Sn₅Nb [Pmma], V_Sn[0] (8-fold site), Sn-rich limit, 24-atom supercell by DFT-PBEsol => formation enthalpy 1.31 eV
Mg₂K₂Si₂O₇ [P3̄1m], V_Mg[0], 39 atoms per supercell, pure elements as reference by PET-OMat-S (machine-learned potential) => formation enthalpy 8.68 eV
ordered CaMg₁.₅Zn₀.₅ [P6₃/mmc], V_Mg[0], 36 atoms per supercell, pure elements as reference by DFT (r2SCAN) => formation enthalpy 1.07 eV
CuTiO3 [P-1], neutral Ti vacancy, 30-atom cell, from the pure elements by DFT (r2SCAN) => formation enthalpy 12.48 eV
Ga3Al4P2As5 [R3m], neutral Al-on-Ga antisite (site 1 of 3), 56-atom cell, from the pure elements by DFT (LDA) (remark: doubtful: it includes the strain energy of another functional's geometry) => formation enthalpy -0.35 eV
In₄AuBa₂Ge₃ [P4̄m2], In_Ba[0], 30 atoms per supercell, pure elements as reference by BEEF-vdW (remark: doubtful: it includes the strain energy of another functional's geometry) => formation enthalpy 2.09 eV
In3GaAl3N7 [R3m], neutral Al vacancy (site 2 of 3), 42-atom cell, from the pure elements by PET-OMat-S (machine-learned potential) => formation enthalpy 7.75 eV
ZnPt₇Ca₂P₃ [I4̄m2], V_P[0] (4-fold site), 26 atoms per supercell, pure elements as reference by hybrid DFT (HSE06) (remark: doubtful: it includes the strain energy of another functional's geometry) => formation enthalpy 2.87 eV
La14YAl [P4/mmm], neutral La vacancy (site 4 of 5), 32-atom cell, from the pure elements by DFT (r2SCAN) => formation enthalpy 1.45 eV
ZnNi₆Fe [P4/mmm], V_Ni[0] (next to 4 Fe and 8 Ni), 32 atoms per supercell, pure elements as reference by DFT (r2SCAN) (remark: doubtful: it includes the strain energy of another functional's geometry) => formation enthalpy 1.77 eV
Al₂Ga₂N₃As [P1], V_Ga[0] (site 3 of 4), 32 atoms per supercell, pure elements as reference by DFT (r2SCAN) => formation enthalpy 0.35 eV
TlLiCl₄ [C2/m], V_Cl[0] (next to 2 Li and 1 Tl), 36 atoms per supercell, pure elements as reference by HSE06+D3(BJ) (remark: doubtful: it includes the strain energy of another functional's geometry) => formation enthalpy 1.86 eV
USrSe₂O₈ [P1̄], V_O[0] (site 3 of 8), 24 atoms per supercell, pure elements as reference by hybrid DFT (HSE06) (remark: doubtful: it includes the strain energy of another functional's geometry) => formation enthalpy 2.66 eV
Al₃PSb₂ [P3m1], V_Al[0] (site 3 of 6), 36 atoms per supercell, pure elements as reference by DFT-PBEsol => formation enthalpy 2.35 eV
CoLaBC [P4/nmm], Cᵢ[0], 32 atoms per supercell, pure elements as reference by DFT (r2SCAN) => formation enthalpy -0.44 eV
Co3Sn7 [Im-3m], neutral Sn vacancy (4-fold site), 40-atom cell, Co-rich by DFT (r2SCAN) (remark: doubtful) => formation enthalpy 0.89 eV